formula & symmetry & case & theory & remark & result & measured \\
\hline
orthorhombic La2CoO4 & Cmce & - & r²SCAN+U & - & largest atom-resolved magnetic moment 2.48 μB; magnetization 0.00 T; magnetic energy difference ΔE = E_other − E_FM (lowest-energy other order) -80 meV per magnetic atom & ordered moment = 2.9 μB (for Co) \\
monoclinic FeMoSi2N4F2 & Cm & - & r²SCAN+rVV10 & - & formation energy per atom -1.47 eV/atom & - \\
cubic Ti3SnN & Pm-3m & double counting: fixed, bands: r2scan, kelvin: 600 & r²SCAN+DMFT at 600 K with a fixed double counting, paramagnetic & - & E_g (DMFT, paramagnetic) 0.0 eV; DFT+DMFT mass enhancement factor 1.45; Sommerfeld coefficient γ per formula unit from DMFT 41.3 mJ/(mol K²); largest persistent on-site moment along one axis in the paramagnetic DMFT solution 0.42 μB & - \\
MgZnTe2 & Pna21 & light: 405, lifetime: 1, gap: HSE06, bands: semilocal & a photovoltaic cell's simulation (drift-diffusion, with HSE06's gap and AMSET on r²SCAN's bands) & - & power conversion efficiency under 405 nm laser illumination 59.0 %; open-circuit voltage (V_OC) at a laser wavelength of 405 nm 2.06 V; I_sc per watt of incident laser power at 405 nm 322 mA/W; PV cell fill factor under monochromatic laser light at 405 nm 89 % & - \\
tetragonal V4BeB4 & I4/mmm & - & r²SCAN & - & average volume per atom 9.1 Å^3/atom & - \\
monoclinic Co2ZrSe3 & C2/m & - & r²SCAN+rVV10 & the magnetic order is undecided & magnetization M 0.46 Bohr magnetons per atom & - \\
trigonal Zn2Nb2Te5 & P-3m1 & - & r²SCAN+rVV10 & - & magnetization M 0.00 Bohr magnetons per atom & - \\
cubic Ni3SnN & Pm-3m & (111) surface, no spin & r²SCAN & - & electron work function 4.81 eV & - \\
Ga2WN4 & P-42m & - & r²SCAN & - & magnetization M 0.00 Bohr magnetons per atom & - \\
LaCr2Fe2Al8 & Fmmm & - & r²SCAN & - & density ρ 4.54 g cm⁻³; energy above the convex hull of competing phases 34 meV atom⁻¹; cohesive energy E_c 4.06 eV/atom; DOS at E_F 0.32 per eV per atom & - \\
tetragonal K4CdAsP & I4mm & - & HSE06 & - & computed E_g^dir 0.85 eV; computed E_g (with SOC) 0.79 eV & - \\
tetragonal MnPdGa & I4mm & - & r²SCAN & - & magnetic energy difference ΔE = E_other − E_FM (lowest-energy other order) 11 meV per magnetic atom & - \\
Sc10Mg2Co7B16 & P6/mmm & - & r²SCAN & the magnetic order is undecided & magnetization M 0.27 Bohr magnetons per atom & - \\
AlSbO4 & P-421m & - & r²SCAN+rVV10 & - & average volume per atom 10.2 Å^3/atom & - \\
monoclinic Cs4Ag2VPS8 & C2 & - & HSE06 & - & magnetization M 0.00 Bohr magnetons per atom & - \\
GaSbPo2 & R-3m & (10-14) surface & r²SCAN+D4 & - & surface energy σ 0.32 J m-2 & - \\
orthorhombic Mn2FeGa & Cmcm & - & r²SCAN & - & formation energy per atom -0.11 eV/atom & - \\
Ag2HgZnF4 & I-42m & - & GW (G0W0 from HSE06) & - & computed electronic band gap 3.77 eV & - \\
monoclinic Ca2Y2MnFeZr2O12 & Cc & (22-3) surface & r²SCAN & - & surface energy σ 1.29 J m-2 & - \\
tetragonal Sr2RhSe3F & P4/mmm & - & r²SCAN & - & magnetization M 0.00 Bohr magnetons per atom & - \\
AlSi & F-43m & - & r²SCAN & - & density ρ 1.96 g cm⁻³; energy above the convex hull of competing phases 451 meV atom⁻¹; cohesive energy E_c 3.68 eV/atom; DOS at E_F 0.66 per eV per atom & - \\
orthorhombic Mn3Fe13 & Amm2 & - & r²SCAN & - & average volume per atom 12.1 Å^3/atom & - \\
half-Heusler MgCuSb & - & (100) surface & r²SCAN & - & electron work function 4.00 eV & - \\
Cs3ReF8 & I4/mmm & - & a test of r²SCAN's magnetic order (no splitting calculated) & not an altermagnet & mean AM spin splitting at the HSE06 level 0.000 eV & - \\